When SrIrAl2 (R3m) is calculated with r²SCAN, the real permittivity ε′ at 633 nm is -7.7 and the imaginary part of the relative permittivity at 633 nm is 11.